Compound  Space group  Theory  Result  measured
rock-salt TiC  Fm-3m  r²SCAN  density of states within about 0.2 eV of the Fermi level 0.126 states/eV per atom  -
ZrN  P63/mmc  r²SCAN  density of states within about 0.2 eV of the Fermi level 0.263 states/eV per atom; shear modulus (Hill average) 151.7 GPa; Young's modulus (Hill average) 380.9 GPa; elastic constant C11 500.8 GPa; elastic constant C12 147.3 GPa; elastic constant C13 122.5 GPa  ZrN (fcc, Fm-3m): Young's modulus = 510 GPa; ZrN (rock salt, Fm-3m): shear modulus = 153 GPa (average shear modulus)